Computed values

Task: estimate the DFT-r2SCAN result for monoclinic Pd2Cu3Ag2 (space group C2/m).
Answer: average net Bader charge per Pd atom -0.29 e, average net Bader charge per Cu atom 0.17 e and average net Bader charge per Ag atom 0.04 e

Task: estimate the DFT-r2SCAN result for Y4C2BiS (space group P-6m2).
Answer: DOS at the Fermi level (SOC included) 0.16 per eV per atom

Q: What does DFT-r2SCAN give for orthorhombic Pb2FePaO8 (space group Cmmm)?
A: The distance between the nearest iron and oxygen atoms is 2.04 Å, the distance between the nearest lead and oxygen atoms is 2.16 Å and the distance between the nearest protactinium and oxygen atoms is 2.17 Å.

Task: estimate the r2SCAN+rVV10 result for monoclinic Tl3MnPu2Se6 (space group C2/m).
Answer: net spin moment 1.17 μB/atom

Q: What does r2SCAN+rVV10 give for orthorhombic AuIn4S3 (space group Pmmn)?
A: The DOS at the Fermi level is 0.22 per eV per atom.

Q: What does DFT-r2SCAN give for Mg3Ir3Si8 (space group F-43m)?
A: The DOS at the Fermi level is 0.41 per eV per atom.

Task: estimate the r2SCAN+rVV10 result for Mg(SCN)2·4H2O (space group P21/c).
Answer: size of the Mg NMR quadrupolar coupling C_Q 5.31 MHz, highest-frequency Mg NQR line 1.46 MHz, EFG tensor eigenvalue V_zz for C -3.37 ×10²¹ V/m², electric field gradient asymmetry η at the carbon nucleus 0.04, EFG tensor eigenvalue V_zz for S 21.5 ×10²¹ V/m² and electric field gradient asymmetry η at the sulfur nucleus 0.12

Q: What does r2SCAN+rVV10 give for Rb3VO2S2 (space group Fmm2)?
A: The per-atom electron population of the occupied S(3p) states is 5.0 and the VBM-referenced center of mass of the occupied S 3p partial DOS is -1.10 eV.

Task: estimate the r2SCAN+rVV10 result for Ta3TeIBr6 (space group P3m1).
Answer: electron eff. mass (ab plane) 9.3 m_0 and electron effective mass along c 1.0 m_0

Task: estimate the r2SCAN+rVV10 result for rhombohedral Li2TlScCl6 (space group R-3).
Answer: distance to the convex hull 26 meV per atom, cohesive energy E_c 3.86 eV per atom, volumetric mass density 3.04 g/cm3 and E_form (SOC) -2.072 eV per atom

Q: What does DFT-r2SCAN give for orthorhombic Hf3Ni2Rh (space group Cmmm)?
A: The wavelength of the reflectance dip is 430 nm and the dip reflectivity R_dip is 39 %.

Task: estimate the DFT-r2SCAN result for orthorhombic SrAuZn2Al (space group Imm2).
Answer: formation energy per atom -0.46 eV per atom